Simulation summary

r2SCAN gives rhombohedral Sc8Ge3AsTe4 [R-3m, no. 166] a plasma frequency of 2.69 eV, a √⟨v_F²⟩ of 5.66 ×10⁵ m/s, a figure of merit ρ_0λ of 38.9 ×10⁻¹⁶ Ω m², a lowest plasma frequency ω_p of 2.45 eV, a maximum plasma frequency of 2.81 eV and a ρ × λ (best axis) of 36.4 ×10⁻¹⁶ Ω m².
r2SCAN predicts that hexagonal RhSc2As2 [P6_3/mmc, no. 194] has a plasma frequency of 3.82 eV, a √⟨v_F²⟩ of 6.49 ×10⁵ m/s, a figure of merit ρ_0λ of 22.4 ×10⁻¹⁶ Ω m², a lowest plasma frequency ω_p of 2.33 eV, a maximum plasma frequency of 5.74 eV and a ρ × λ (best axis) of 10.5 ×10⁻¹⁶ Ω m².
r2SCAN gives orthorhombic AuMg2 [Pnma, no. 62] a plasma frequency of 6.94 eV, a √⟨v_F²⟩ of 10.4 ×10⁵ m/s, a figure of merit ρ_0λ of 11.0 ×10⁻¹⁶ Ω m², a lowest plasma frequency ω_p of 6.45 eV, a maximum plasma frequency of 7.29 eV and a ρ × λ (best axis) of 10.1 ×10⁻¹⁶ Ω m².
r2SCAN gives monoclinic Al2Sr3Si4 [C2/m, no. 12] a plasma frequency of 0.89 eV, a √⟨v_F²⟩ of 3.76 ×10⁵ m/s, a figure of merit ρ_0λ of 252 ×10⁻¹⁶ Ω m², a lowest plasma frequency ω_p of 0.56 eV, a maximum plasma frequency of 1.17 eV and a ρ × λ (best axis) of 170 ×10⁻¹⁶ Ω m².